DFT results

| Formula | Space group | Case | Method | Remark | Result |
|---|---|---|---|---|---|
| ordered Si$_{0.5}$Ge$_{0.5}$SSe | P2$_{1}$ | - | HSE06+D3 | - | energy relative to the composition-weighted average of SiSSe and GeSSe in their P21/c forms -0.801 meV per atom |
| barium lutetium oxide (Ba$_{3}$Lu$_{2}$O$_{6}$) | I4/mmm | (101) slab, slab thickness = 4.2 Å | DFT-PBEsol | - | valence band maximum below the vacuum level 4.10 eV |
| Ca-Mg-Au compound CaMgAu$_{2}$ | R$\bar{3}$m | (10$\bar{1}$0) slab, slab thickness = 9.4 Å | r2SCAN+SOC | - | electron work function 3.29 eV |
| At2Br | C2 | sheet, 1 layer | rVV10 | - | valence band maximum below the vacuum level 5.79 eV |
| discandium carbide | P$\bar{3}$m1 | point defect Fe$_{\mathrm{Sc}}$, 1 out of 18 | vdW-DF2 | doubtful: it includes the strain energy of another functional's geometry | ΔE$_{sub}$ 1.46 eV |
| yttrium scandium aluminum oxide (Y$_{2}$ScAlO$_{6}$) | P2$_{1}$/c | - | DFT (LDA) | doubtful: it includes the strain energy of another functional's geometry | ΔE$_{f}$ -3.88 eV atom⁻¹ |
| Sb$_{2}$SeTe$_{2}$ | P2/m | sheet, 1L nanosheet | DFT (LDA) | - | electron affinity 4.84 eV |
| Y-Hf-Co compound YHfCo$_{4}$ | F$\bar{4}$3m | neutral point defect Co$_{\mathrm{Hf}}$, 24-atom host supercell | DFT-r2SCAN | doubtful: two programs disagree under PBEsol | cell spin magnetic moment 19.85 μB |